Calculated properties

* clean Y2O3(111) surface of the bixbyite phase, top Y atom (originally bonded to 5 O) carrying 3 Cl and 2 CH3CN (the surface has 3 H on its O atoms), 1.94 nm^2 surface supercell: r²SCAN+rVV10 (remark: a state may be metastable) Bader charge on Y 2.23 e, total Bader charge of the ligands -2.43 e, outward displacement of the Y atom 0.98 Å, shortest surface bond of the Y atom 2.15 Å, no. of Y-surface bonds left 3
* GaAl3P4 (space group P-43m), Y on Al's site, an ordered alloy: r²SCAN Bader charge of the Y atom in charge state 0 1.84 e
* clean InN(0001) 2x2, In adatom model, neutral Y atom on In's site, periodic surface cell, 1.30 nm²: r²SCAN+rVV10 (remark: its electronic state is in doubt) q_Bader(Y), fifth atomic layer 2.01 e
* Zn4SeS3 (space group P-43m, #215), Y atom occupying a Zn lattice site (Y_Zn), ordered phase of the alloy: r²SCAN Bader charge of the Y atom in charge state +1 1.99 e, Bader charge of the Y atom in charge state -1 1.88 e